DFT results

a ZrHfCSb(11-20) slab (space group P-3m1) (5.1 Å film) was studied in r2SCAN, where its average nearest-neighbor distance equals 2.372 Å, its vertical distance between the film's topmost and bottommost nuclei equals 4.118 Å and its separation of the closest pair of atoms equals 2.154 Å.